First-principles data

When a neutral Pd-on-Ag antisite in Pd2AgZn (Fm-3m) (32-atom cell) is calculated with r²SCAN, the D(E) averaged from about 0.4 eV below to about 0.4 eV above EF is 0.235 states/eV per atom.
When a neutral W-on-Mo antisite (W_{Mo}) (site 1 of 4) in W₃Mo₅ (P4mm) (32-atom simulation cell) is calculated with HSE06, the D(E) averaged from about 0.4 eV below to about 0.4 eV above EF is 0.404 states/eV per atom.
We ran r²SCAN+rVV10 on Co replacing Zn (Co_{Zn}) (6-fold site) in Ti₃Zn₃N (Fd3̄m) (1 out of 12) and found that its D(E) averaged from about 0.4 eV below to about 0.4 eV above EF is 0.685 states/eV per atom.
When Mg₁₅InCu₄Ga₄ (C2) is calculated with PBEsol, the D(E) averaged from about 0.4 eV below to about 0.4 eV above EF is 0.375 states/eV per atom.